Simulation summary

hexagonal cobalt silicide Co3Si [P6_3/mmc, No. 194], Nb substitutional on Co (Nb(Co)), sublattice concentration 1/18 | DFT-PBEsol | density of states N(E) averaged over approximately EF ± 0.4 eV: 1.230 states/eV per atom
tetragonal scandium indium aluminum nitride ScIn2AlN4 [I-4, No. 82], (100) facet, 9.6 Å thick | MS0 | computed minimum vertical band gap: 0.339 eV